Calculated properties

crystal & space group & method & result \\
\hline
Dy1 O3 Rh1 & Pnma & r2SCAN meta-GGA & density 9.15 g/cm3; energy above the convex hull of competing phases -51 meV per atom \\
Nd3SbO7 & Cmcm & r2SCAN meta-GGA & density 6.88 g/cm3; energy above the convex hull of competing phases -69 meV per atom \\
Al1 Ba4 Zn3 & Pmm2 & r2SCAN meta-GGA & density 4.54 g/cm3; energy above the convex hull of competing phases 11 meV per atom; E_coh per atom 2.22 eV per atom; total DOS at the Fermi energy 0.67 per eV per atom \\
Ge1 Sb1 Te3 & R-3 & r2SCAN+rVV10 & density 5.86 g/cm3; energy above the convex hull of competing phases -15 meV per atom; E_coh per atom 2.98 eV per atom \\